Calculated properties

Task: estimate the optB88-vdW//rev-vdW-DF2 result for the reaction Rh(EtCp)(chd)* + O* → Rh(cyclo[C(CHCH3)CHCHCHCH])(chd)* + OH* on Rh(211) precovered with 7.9 O per nm² (1.78 nm² cell, chd: 1,3-cyclohexadiene) (remark: the same calculation in rev-vdW-DF2 missed its lab check on clean surfaces' barriers; the layer rearranges into a higher form than its reference, and a lower one may exist; an adsorbate's ring lies on the surface, and has nearly left its metal).
Answer: reaction barrier referenced to the separately adsorbed reactants 1.17 eV

Q: What does RPBE//rev-vdW-DF2 give for the CH₃NC(CH₃)O + O → CH₃C(O)NCH₂ + OH reaction with all species adsorbed on Co(0001)?
A: The reaction barrier referenced to the separately adsorbed reactants is 1.39 eV.

Task: estimate the rev-vdW-DF2 result for the reaction Sc(MeCp)3* + H* → Sc(MeCp)2* + MeCpH* on Sc/Si-terminated ScSi(010) (axes c < a < b) (MeCpH: 1-methylcyclopentadiene) (remark: this method missed its lab check; an adsorbed state has a lower form, perhaps behind a barrier; the saddle is only one stage's, and another may be higher; DFT didn't follow the whole path).
Answer: reaction barrier referenced to the separately adsorbed reactants 1.11 eV

Q: What does rev-vdW-DF2 give for the CHCHCHC + O → CCHCHC + OH reaction with all species adsorbed on Ir(100) (remark: this method missed its lab check)?
A: The reaction barrier referenced to the separately adsorbed reactants is 0.78 eV.

Task: estimate the optB88-vdW//rev-vdW-DF2 result for the reaction Ru(CH2CHCHCH2)(PhEt)* + O* → Ru(cyclo[C(CHCH3)CHCHCHCHCH])(CH2CHCHCH2)* + OH* on Ru(0001) (PhEt: ethylbenzene) (remark: the same calculation in rev-vdW-DF2 missed its lab check; a bond is so stretched that an adsorbate may be little more than its pieces; the barrier may be too low, as DFT didn't follow the whole path; the barrier may be far too high, as the path may not begin at the reactant's lowest pose).
Answer: reaction barrier referenced to the separately adsorbed reactants 1.69 eV

Q: What does optB88-vdW//rev-vdW-DF2 give for the elementary reaction Al(CH₃)₂Cl(ads) + ZrI₄(ads) → Al(CH₃)₂ClI(ads) + ZrI₃(ads) on the Al-terminated (110) surface of ZrAl₃ (D0_23) (remark: the same calculation in rev-vdW-DF2 missed its lab check; only an estimate, as no saddle converged)?
A: The reaction barrier referenced to the separately adsorbed reactants is 0.90 eV.

Q: What does rev-vdW-DF2 give for the reaction MoCl4* + H* → MoCl3* + HCl* on Si-terminated Mo3Si(110) precovered with 14.8 H per nm² (1.35 nm² cell) (remark: this method missed its lab check on clean surfaces' barriers; an adsorbed state may be short-lived; the layer rearranges into a higher form than its reference, and a lower one may exist; the barrier may be too low, as DFT didn't follow the whole path; only an estimate, as no saddle converged)?
A: The reaction barrier referenced to the separately adsorbed reactants is 2.62 eV.

Task: estimate the r2SCAN+rVV10//rev-vdW-DF2 result for the surface step TiF₄* + H* → TiF₃* + HF* on the Si/Ti-terminated (131) surface of C54 TiSi₂, indexed with a < b < c (remark: the same calculation in rev-vdW-DF2 missed its lab check; the saddle is only one stage's, and another may be higher; DFT didn't follow the whole path).
Answer: reaction barrier referenced to the separately adsorbed reactants 1.24 eV

Task: estimate the optB88-vdW//rev-vdW-DF2 result for the reaction Ti(N(CH3)2)3(Cp)* + H* → Ti(N(CH3)2)2(Cp)* + HN(CH3)2* on Si-terminated TiSi(210) (axes b < c < a) (remark: the same calculation in rev-vdW-DF2 missed its lab check; only an estimate, as no saddle converged; further bonds break past the saddle).
Answer: reaction barrier referenced to the separately adsorbed reactants 1.42 eV

Task: estimate the optB88-vdW//rev-vdW-DF2 result for the reaction Cu(C2H5)* + H* → Cu* + C2H6* on Al/Cu-terminated η2-CuAl(001) (axes b < c < a) (remark: the same calculation in rev-vdW-DF2 missed its lab check; a lower minimum lies just before the saddle).
Answer: reaction barrier referenced to the separately adsorbed reactants 1.16 eV

Task: estimate the r2SCAN+rVV10//rev-vdW-DF2 result for the reaction TaF5* + Al* → TaF4* + AlF* on Al-terminated Al3Ta(110) precovered with 17.2 Al per nm² (1.4 nm² cell) (remark: the same calculation in rev-vdW-DF2 missed its lab check on clean surfaces' barriers; the barrier may be too low, as DFT didn't follow the whole path; a lower minimum lies just before the saddle; DFT didn't follow the whole path).
Answer: reaction barrier referenced to the separately adsorbed reactants 0.41 eV

Q: What does r2SCAN+rVV10//rev-vdW-DF2 give for the reaction Hf(CH3O)(MeCp)2(CH3)* + H* → Hf(MeCp)2(CH3)* + CH3OH* on Si-terminated HfSi(210) (axes b < c < a) (remark: the same calculation in rev-vdW-DF2 missed its lab check)?
A: The reaction barrier referenced to the separately adsorbed reactants is 1.75 eV.

Q: What does r2SCAN+rVV10//rev-vdW-DF2 give for the reaction Cu(P(CH3)3)(acac)* + H* → Cu(P(CH3)3)* + Hacac* on Al/Cu-terminated θ-CuAl2(101) (Hacac: acetylacetone (enol), acac: acetylacetonate) (remark: the same calculation in rev-vdW-DF2 missed its lab check; only an estimate, as no saddle converged)?
A: The reaction barrier referenced to the separately adsorbed reactants is 0.84 eV.

Task: estimate the rev-vdW-DF2 result for the reaction H2* + Cl* → HCl* + H* on Si-terminated TaSi2(10-12) precovered with 9.2 Cl per nm² (1.53 nm² cell) (remark: this method missed its lab check on clean surfaces' barriers; the surface itself rearranges; the layer rearranges into a lower form than its reference; the layer rearranges into a higher form than its reference, and a lower one may exist; an adsorbed state may be short-lived; the layer has a lower arrangement that the search missed; may include a further rebuilding of the surface; the layer is metastable).
Answer: reaction barrier referenced to the separately adsorbed reactants 1.29 eV

Q: What does r2SCAN+rVV10//rev-vdW-DF2 give for the reaction WH2Cp2* + O* → WH2(cyclo[CCHCHCHCH])(Cp)* + OH* on W(110) (remark: the same calculation in rev-vdW-DF2 missed its lab check; an adsorbate's ring lies on the surface, and has nearly left its metal)?
A: The reaction barrier referenced to the separately adsorbed reactants is 1.61 eV.